First-principles data

With HSE06 on r²SCAN+rVV10 geometries, we obtain for a free-standing (010) film of 6 cation layers cut from polar orthorhombic (Pca21) HfO2 (polar axis c, with 1 HCl taken up on each face per 26 Å² cell) (remark: not checked against measurements; sensitive to the arrangement of H) a magnitude of the difference between its faces' vacuum levels of 0.00 eV and a change in ionisation energy from the bare film (from the bulk band edge, mean of both faces) of 0.72 eV.

With ωB97M-V//ωB97X-D3(BJ), we obtain for the pre-reaction complex of the gas-phase ligand exchange WOCl$_{4}$ + SiH(CH$_{3}$)$_{3}$ → WH(O)Cl$_{3}$ + SiCl(CH$_{3}$)$_{3}$ (spin-zero state) (remark: not checked against measurements) an enthalpy at 298 K relative to the separated reactants of -37.3 kJ/mol.

Calculations on gaseous ZnEt(vinyl) (name: ethyl(vinyl)zinc) with CCSD(T)//ωB97X-D3(BJ) (remark: not checked against measurements) yield a vertical ionization energy of 9.13 eV and an adiabatic ionization energy of 8.60 eV.

With HSE, we obtain for wurtzite GaN with 33.3% Zn and 16.7% Nb on the cation sublattice (zero stress, one Ga$_{24}$Zn$_{16}$Nb$_{8}$N$_{48}$ special quasirandom structure (SQS), single-domain) (remark: not checked against measurements) an elastic constant C11 of 278 GPa, an elastic constant C12 of 124 GPa, an elastic constant C13 of 98 GPa, an elastic constant C33 of 247 GPa and an elastic constant C44 of 71 GPa.

Calculations on the etch step (*N)SnF3 + H2O(g) → *NH + SnF3(OH)(g) (H2O breaking the last Sn-N back bond; once the site has reacted with 2 HF; Sn in place of the reacting Si atom; the site also has a dative bond to *NH; the site also has a dative bond to *NH2) on β-Si$_{3}$N$_{4}$(0001) with 6.0 × 10¹⁴ NH$_{2}$/cm² and 6.0 × 10¹⁴ NH/cm² (A$_{cell}$ = 1.50 nm²) with RPBE//r²SCAN+rVV10 (remark: not checked against measurements) yield an adsorption energy before reaction (negative if bound) of -0.22 eV, a reaction energy (from the separated reactants to the separated products) of -0.01 eV, a reaction energy (from the separated reactants to the separated products, at the best site found) of -0.10 eV, a reaction energy (from the separated reactants to the adsorbed products, before desorption) of -0.90 eV and a desorption energy of the gaseous product of 0.89 eV.

With r²SCAN + dilute-defect thermodynamics, we obtain for interstitial Sc in ScSi [Cmcm] (remark: not checked against measurements) an effective formation energy at low temperature (stoichiometric crystal) of 5.80 eV.

With scalar-relativistic r²SCAN, we obtain for an isolated pair of neutral Ar and Re atoms (lowest electronic state found, head-on collision, by centre-of-mass energy) (remark: not checked against measurements; lacks spin-orbit coupling, which matters here) a distance of closest approach (at 1 eV) of 2.374 Å, a distance of closest approach (at 3 eV) of 2.012 Å, a distance of closest approach (at 10 eV) of 1.659 Å, a distance of closest approach (at 30 eV) of 1.373 Å and a distance of closest approach (at 100 eV) of 1.080 Å.

Calculations on AlCl* on Rh(211) with optB88-vdW//rev-vdW-DF2 (remark: the same calculation in rev-vdW-DF2 missed its lab check on binding energies) yield a harmonic free energy of adsorption at 10 Pa (200 °C) of -2.78 eV, a harmonic free energy of adsorption at 10 Pa (300 °C) of -2.54 eV and a harmonic free energy of adsorption at 10 Pa (400 °C) of -2.31 eV.

Calculations on Zn incorporated on the Cu sublattice in cuprite (Cu$_{2}$O) (most stable configuration of each charge state) with HSEsol (remark: the supercell may bias an open shell's anisotropy; not checked against measurements) yield a slope of the formation energy with tensile biaxial strain in the (001) plane (charge 0, minimum over orientations) of -22 meV/%, a slope of the formation energy with tensile biaxial strain in the (001) plane (charge 0, maximum over orientations) of 5 meV/%, a slope of the formation energy with tensile strain under uniaxial stress along [110] (charge 0, minimum over orientations) of -13 meV/% and a slope of the formation energy with tensile strain under uniaxial stress along [110] (charge 0, maximum over orientations) of 6 meV/%.

With r²SCAN+rVV10, we obtain for polar orthorhombic (Pca21) Hf0.5Zr0.5O2 with La on 6.25% of the cation sites, Sc on 6.25% of the cation sites and compensating vacancies on 3.12% of the O sites (stress-free, one quasi-random Hf14Zr14La2Sc2O62 cell, single domain, axis 1 the long one and 3 along the polarization as counted from fluorite) (remark: the polar phase is strongly distorted) a clamped-ion piezoelectric constant e33 of 0.45 C/m², an internal-strain part of the piezoelectric constant e33 of -1.02 C/m² and a clamped-ion elastic constant C33 of 428 GPa.

Calculations on the gas-phase reaction Zn(iBu)Cl → ZnHCl + Me2C=CH2 with transition-state theory on r²SCAN-D4//PBE0-D3(BJ) (remark: not checked against measurements) yield a log10 of the high-pressure rate constant in s⁻¹ (200 °C) of -7.4, a log10 of the high-pressure rate constant in s⁻¹ (300 °C) of -3.8 and a log10 of the high-pressure rate constant in s⁻¹ (400 °C) of -1.2.

With RPBE//r²SCAN+rVV10, we obtain for the etch reaction CoO(s) + 2 Hacac(g) → Co(acac)2(g) + H2O(g) of CoO(s) [Fm-3m] (remark: only r2SCAN+rVV10 has a lab check's verdict; another spin state is close in energy) an overall reaction energy per atom removed of -0.55 eV.